Computed values

When a (110)-oriented cubic LiTe3 surface in #229 is calculated with r2SCAN+rVV10, the surface energy γ is 0.45 J m⁻².
When a (0001)-oriented hexagonal ZnTi4C3 surface in #194 is calculated with r2SCAN, the surface energy γ is 1.78 J m⁻².
When a (1-11)-oriented triclinic Ta7Cu3O19 surface in #2 is calculated with r2SCAN+U, the surface energy γ is 1.20 J m⁻².
We ran PBEsol on a (111)-oriented cubic HgAu3 surface in #221 and found that its surface energy γ is 0.77 J m⁻².